When ordered Mg1.5Zn0.5Au (Cmmm) (-3% uniaxial strain along [010], other dimensions held) is calculated with r²SCAN, the total energy per atom referenced to zero strain is 7.600 meV/atom and the uniaxial normal stress (compression negative) is -4.592 GPa.
When B2 IrAl (Pm-3m) (+1.5% uniaxial strain along [001], other dimensions held) is calculated with PET-OMAD-S (machine-learned potential), the total energy per atom referenced to zero strain is 3.087 meV/atom and the uniaxial normal stress (compression negative) is 4.809 GPa.